{"compound": "arsenopyrite-type FeAsTe", "method": "DFT (r2SCAN)", "ΔE_f [eV atom⁻¹]": -0.1}
{"compound": "Gd4O5", "space_group": "P-3m1, No. 164", "method": "DFT (r2SCAN)", "remark": "the magnetic order is undecided", "magnetic moment [μB/atom]": 0.4}